monoclinic Pd6InSn2 [No. 12] / PBEsol / density of states within about 0.2 eV of the Fermi level 0.359 states/eV per atom
triclinic C5H6N2O5 [No. 2], P = 3 GPa / r2SCAN+D3(BJ) / hole mass (harmonic mean over directions) 1.924 m_e